DFT results

Compound, Space group, Theory, Volume per atom [Å³ per atom]
Hf₂PbBaO₆, P4/mmm, r²SCAN+rVV10, 14.2